crystal, case, method, remark, preferred charge state for a Fermi level at the valence band top of amorphous La2O3 [e], stable defect charge for the Fermi level at the bottom of the conduction band of amorphous La2O3 [e]
"O vacancy next to 2 substitutional N on 2 neighboring O sites, near the interface of amorphous La2O3 on amorphous SiO2", 0.5 Å from interface 1 on the amorphous La2O3 side, TASK, one site in one model; shallow levels aren't counted, 2, -2